r²SCAN+rVV10 predicts that rhombohedral GaSiSe [#166] (temperature: 600 K) has a grain-interior phonon thermal conductivity parallel to a at 100 nm grain size of 9.6 W/m-K, a b-axis κ_ph within one 100 nm crystallite of 9.6 W/m-K and a c-axis lattice thermal conductivity of a single 100 nm grain of 0.57 W/m-K.
PBEsol + spin-orbit coupling gives tetragonal WSi [#129] a plasma frequency ω_p of 3.1 eV, a square root of the mean-square Fermi velocity of 0.54 ×10⁶ m/s, a DOS at E_F summed over both spin channels of 0.17 per eV per atom, a λ of 0.15, a λ_tr of 0.15 and a λ_tr-weighted median phonon energy of 21 meV.
HSE06 + spin-orbit coupling gives hole transport in monoclinic Ga(SO4)F [#15] a maximum power factor divided by relaxation time at 300 K of 7.4 ×10¹⁰ W/(m K² s), a maximum power factor divided by relaxation time at 600 K of 16 ×10¹⁰ W/(m K² s) and a maximum power factor divided by relaxation time at 900 K of 21 ×10¹⁰ W/(m K² s).
r²SCAN+rVV10 gives orthorhombic Ba2CaS3 [#71] a closest Ca–S contact distance of 2.92 Å and a closest Ba–S contact distance of 3.09 Å.
r²SCAN gives triclinic La2Bi7O14 [#1] a heat of formation of -1.76 eV per atom.
r²SCAN predicts that orthorhombic ZnBeSe2 [#31] (temperature: 300 K) has a grain-interior phonon thermal conductivity parallel to a at 100 nm grain size of 9.4 W/m-K, a b-axis κ_ph within one 100 nm crystallite of 6.5 W/m-K and a c-axis lattice thermal conductivity of a single 100 nm grain of 6.5 W/m-K.
HSE06 + spin-orbit coupling gives electrons in HfTi2Ni4Sb4 [I-42m] a maximum power factor divided by relaxation time at 300 K of 10 ×10¹⁰ W/(m K² s), a maximum power factor divided by relaxation time at 600 K of 32 ×10¹⁰ W/(m K² s) and a maximum power factor divided by relaxation time at 900 K of 56 ×10¹⁰ W/(m K² s).
r²SCAN+U predicts that orthorhombic manganese orthostannate (Mn2SnO4) [#74] has a F_vib(50 K) of 61 meV per atom, a F_vib(100 K) of 59 meV per atom, a F_vib(200 K) of 50 meV per atom, a F_vib(298 K) of 33 meV per atom, a F_vib(600 K) of -56 meV per atom and a F_vib(1000 K) of -231 meV per atom.
r²SCAN predicts that Al2TiO5 [Cmc21] has a heat of formation of -3.28 eV per atom. Measurements on Al2TiO5 (Cmcm) find a formation enthalpy of -2625.5 kJ/mol (298 K).
r²SCAN + spin-orbit coupling gives hole transport in orthorhombic BaIn2Te4 [#66] (remark: The undoped crystal's own electrons and holes change the coefficient by 10 μV/K or more up to 10¹⁸ per cm³ at 900 K, and the second set's often at heavier doping and lower temperature too. Those values hang on the gap, and on giving electrons and holes the same relaxation time. r2SCAN usually makes a gap too narrow. HSE06 gives these bands a gap of 1.40 eV) a maximum power factor divided by relaxation time at 300 K of 8.1 ×10¹⁰ W/(m K² s), a maximum power factor divided by relaxation time at 600 K of 19 ×10¹⁰ W/(m K² s) and a maximum power factor divided by relaxation time at 900 K of 28 ×10¹⁰ W/(m K² s).
r²SCAN+rVV10 predicts that erniggliite (Tl2SnAs2S6) (temperature: 300 K) has a median phonon group velocity (heat-carrying modes, minimum-κ direction) of 1.3 km s⁻¹ and a median lifetime of heat-carrying phonons along the direction of lowest thermal conductivity of 11 ps.
r²SCAN+U predicts that calcite-type manganese(II) carbonate has a F_vib(50 K) of 102 meV per atom, a F_vib(100 K) of 101 meV per atom, a F_vib(200 K) of 93 meV per atom, a F_vib(298 K) of 79 meV per atom, a F_vib(600 K) of 5 meV per atom and a F_vib(1000 K) of -142 meV per atom.
r²SCAN gives hexagonal Sc2RuAl3 [#194] a per-axis rms displacement of Sc atoms from equilibrium at 298 K of 0.081 Å, a per-axis rms displacement of Ru atoms from equilibrium at 298 K of 0.073 Å and a per-axis rms displacement of Al atoms from equilibrium at 298 K of 0.074 Å.
r²SCAN + spin-orbit coupling gives conduction electrons in rhombohedral Rb3(B12H12)Br [#166] a maximum power factor divided by relaxation time at 600 K with a Seebeck coefficient magnitude of at least 100 μV/K of 7.5 ×10¹⁰ W/(m K² s) and a maximum power factor divided by relaxation time at 900 K with a Seebeck coefficient magnitude of at least 100 μV/K of 15 ×10¹⁰ W/(m K² s).
r²SCAN gives rhombohedral AgZnF3 [#148] (remark: without LO-TO splitting) a top zone-centre optical mode of 438 1/cm.
r²SCAN predicts that triclinic Sr2B5O9(OH)·H2O [#1] (remark: signs depend on the cell's orientation) has a second-order nonlinear coefficient d31 of 0.38 pm/V, a second-order nonlinear coefficient d23 of -0.33 pm/V, a second-order nonlinear coefficient d11 of -0.12 pm/V and a second-order nonlinear coefficient d14 of 0.02 pm/V.